crystal, space group, method, result
monoclinic CsCuUTe4, P2_1/m, r2SCAN+rVV10, Bader partial charge averaged over Cs sites 0.76 e; Bader partial charge averaged over Cu sites 0.15 e; Bader partial charge averaged over U sites 1.73 e; Bader partial charge averaged over Te sites -0.66 e
tetragonal Nb5Mo4Pt, P4/mmm, r2SCAN meta-GGA, Bader partial charge averaged over Nb sites 0.74 e; Bader partial charge averaged over Mo sites -0.56 e; Bader partial charge averaged over Pt sites -1.46 e
orthorhombic CaMg2MoN4, Pmn2_1, r2SCAN meta-GGA, Bader partial charge averaged over Ca sites 1.50 e; Bader partial charge averaged over Mg sites 1.70 e; Bader partial charge averaged over Mo sites 2.23 e; Bader partial charge averaged over N sites -1.78 e
tetragonal LaPd2Sb2, I4/mmm, r2SCAN meta-GGA, Bader partial charge averaged over La sites 1.58 e; Bader partial charge averaged over Pd sites -0.57 e; Bader partial charge averaged over Sb sites -0.22 e